First-principles data

Compound & Symmetry & Theory & Result \\
\hline
FeRbF4 & Pbcm & r²SCAN+U & mean Bader basin volume (Rb) 25.0 Å³; mean Bader basin volume (Fe) 7.3 Å³; mean Bader basin volume (F) 14.9 Å³ \\
Cu2Pt(NH3)2(CN)6 & P-3m1 & HSE & calculated least direct gap 3.84 eV; calculated band gap with spin-orbit coupling 3.82 eV; calculated least direct gap with spin-orbit coupling 3.82 eV \\
FrKCl2O8 & R-3m & r²SCAN & electron density of states mass 0.53 m_e; effective density of conduction states at 300 K 9.6e+18 per cm³; distance to the next conduction band 1.31 eV; hole mass 24 m_e; hole density of states mass 27 m_e; effective density of valence states at 300 K 3.6e+21 per cm³ \\
Cs2InBi2 & C2/m & r²SCAN+rVV10 & states at Fermi level with spin-orbit coupling 0.16 per eV per atom \\
Zr2Co2Si & C2/c & r²SCAN & elastic constant (C44) 42.7 GPa; elastic constant (C55) 46.7 GPa; elastic constant (C66) 76.9 GPa; elastic constant (C15) -18.6 GPa; elastic constant (C25) 9.7 GPa; elastic constant (C35) -0.6 GPa \\
BaMn2C2 & I4/mmm & HSE & calculated band gap 0.00 eV \\
Zn12IrMg6 & R-3 & r²SCAN & colour CIELAB (L*) 88; colour CIELAB (a*) 0.00; colour CIELAB (b*) 2; colour CIELAB (C*) 2 \\
Pd3RhBa2As4 & P-4m2 & r²SCAN & absorption of a small sphere in water (400 to 700 nm) 26 μm²/μm³; absorption of a small sphere in water (700 to 1350 nm) 7.4 μm²/μm³ \\
GaRuNbMg & F-43m & r²SCAN & energy of formation -0.31 eV/atom \\
HfCaO3 & I4/mcm & r²SCAN & field gradient Vzz (Ca) -4.56 ×10²¹ V/m²; field gradient's asymmetry (Ca) 0.00; quadrupole coupling size (Ca) 4.50 MHz; highest NQR line (Ca) 0.964 MHz; field gradient Vzz (Hf) -4.71 ×10²¹ V/m²; field gradient's asymmetry (Hf) 0.00 \\
LaSc2P3 & P-3m1 & HSE & calculated band gap 0.00 eV \\
La2MgTiO6 & R-3 & r²SCAN shifted to the HSE06 gap & refractive index at 589 nm (across c) 2.18; refractive index at 589 nm (along c) 2.13 \\
CaAgAlF6 & P-31c & r²SCAN & energy above hull 48 meV/atom; cohesive energy 4.89 eV/atom; density 4.00 g/cm³ \\
Bi3La4Sr2O2 & I4/mmm & r²SCAN+rVV10 & mean interband ε2 from 800 to 2500 nm 11 \\
C32H37BrO5 & P1 & r²SCAN+rVV10 & mean electron mass 19.00 m_e \\
RuFe2ScC & P4/mmm & r²SCAN & log moment slope with log volume 1.45; hydrostatic bulk modulus 173 GPa \\